DFT results

Formula & Symmetry & Method & Averaged Ca self-IFC [N/m] & Averaged Ni self-IFC [N/m] & Averaged N self-IFC [N/m] \\
\hline
NiCa2N2 & I4/mmm & r2SCAN meta-GGA & 115 & 276 & 196 \\